First-principles data

When H adatom on Ru(0001) precovered with 11.8 H atoms per nm² (1.02 nm² of surface per periodic cell) is calculated with rev-vdW-DF2, the shortest bond from adsorbate H to surface Ru is 1.87 Å.
We ran rev-vdW-DF2 on atomic H adsorbed on Ru/Si-terminated CsCl-type RuSi(110) precovered with 8.2 CH3 per nm² (0.97 nm² of surface per periodic cell) (remark: the surface itself rearranges) and found that its shortest bond from adsorbate H to surface Ru is 1.61 Å.